First-principles data

| crystal | space group | case | theory | remark | average inverse phonon lifetime due to defects at 2 THz [ns⁻¹] | average inverse phonon lifetime due to defects at 3 THz [ns⁻¹] | average inverse phonon lifetime due to defects at 4 THz [ns⁻¹] | average inverse phonon lifetime due to defects at 6 THz [ns⁻¹] | average inverse phonon lifetime due to defects at 8 THz [ns⁻¹] | average inverse phonon lifetime due to defects at 12 THz [ns⁻¹] |
|---|---|---|---|---|---|---|---|---|---|---|
| 3C-SiC | F-43m | I on C's site, charge +3, no free-carrier scattering, 1e20 defects/cm³ | HSE06 (partly with r2SCAN force constants) + T-matrix and Boltzmann transport | the same calculation in r2SCAN missed its lab check on dopants that give free carriers; the defect's scattering is probably a little low; from a small supercell, whose images affect the defect strongly | 2.0 | 30 | 770 | 81 | 130 | 150 |